Formula & Symmetry & Theory & Result \\
\hline
RbPt2B2 & C2/m & r2SCAN, for the best-conducting or the mean polarisation & photon energy at which transitions between bands give an ε2 of 1 for the best-conducting or the mean polarisation 2.67 eV; energy of the lowest plasmon for the best-conducting or the mean polarisation 1.42 eV \\
rhombohedral lutetium indium tin telluride (Lu₃In₃SnTe₇) & No. 146 & r2SCAN+rVV10 & net magnetic moment 0.0 μB per atom \\
Mg2NbN3 & C2/m & r2SCAN meta-GGA & calculated band gap 1.2 eV \\
orthorhombic strontium gallium germanide (Sr₆GaGe) & No. 25 & r2SCAN meta-GGA & net magnetic moment 0.0 μB per atom \\